Calculated properties

tungsten titanium carbide (WTi3C4) (P-6m2)
functional: DFT (PBEsol)
theoretical band gap: 0.00 eV

cobalt zirconium germanide (Co2ZrGe2) (I4/mmm), -1.6% biaxial strain in the (110) plane
functional: r2SCAN-L
theoretical band gap: 0.00 eV

strontium calcium telluride (Sr2CaTe3) (P-3m1)
functional: r2SCAN meta-GGA
theoretical band gap: 2.07 eV

cesium gold iodide (Cs3AuI2) (I4/mmm), on the lattice of Rb3AuI2
functional: DFT-LDA
theoretical band gap: 2.37 eV